| Formula | Case | Functional | Remark | Result |
|---|---|---|---|---|
| anatase TiO2 (100) (bulk I41/amd, free-standing slab, 8 cation layers) | nothing adsorbed on either face | r²SCAN+rVV10 | not checked against measurements; these methods wrongly put other TiO2 phases below rutile | energy relative to the bulk rutile (P42/mnm) phase 267.6 meV per cation; energy of the crystal that it was cut from relative to the bulk rutile (P42/mnm) phase -4.3 meV per cation |
| amorphous InGaZnO_x (In/Ga/Zn molar ratio 1/1/2) | Ga atom (bonded to 4 O; 3.85 Å from the defect) at an O vacancy holding one H (charge -1; as H on metal; the missing O was bonded to 2 In and 2 Zn; nearest metals In at 1.7 Å, Zn at 1.9 Å, Zn at 2.0 Å, Zn at 2.6 Å and Zn at 3.3 Å) | r²SCAN | not checked against measurements; a learned potential made the glass; it may ionize in a larger cell; metals trap two of the electrons, and in HSE06 such forms are almost never as stable as charge +1; includes a lasting rearrangement of the glass; without the cell's charged background, about 0.2 eV higher per unit of positive charge; with the core hole its sign may differ | initial-state Ga 1s binding-energy shift (relative to its element's mean in the defect-free film) -0.25 eV; initial-state Ga 1s binding-energy shift (relative to the same atom without the defect) 0.20 eV |
| isolated Co adatom on one W layer pseudomorphic with Ta(110) | - | transition-state theory on RPBE with r²SCAN+rVV10's prefactor | not checked against measurements; the added element's arrangement is assumed | rate per path of hopping in the easiest direction (25 °C) 960 s⁻¹; rate per path of hopping in the easiest direction (100 °C) 69000 s⁻¹; rate per path of hopping in the easiest direction (250 °C) 9e+06 s⁻¹; rate per path of hopping in the easiest direction (400 °C) 1.3e+08 s⁻¹ |
| single Mo adatom on Mo(110) with 25% of the surface-layer atoms replaced by Pt | - | RPBE | the same calculation in r2SCAN+rVV10 missed its lab check on metal adatoms; the added element's arrangement is assumed | adsorption energy from the free atom (negative if bound) -4.755 eV |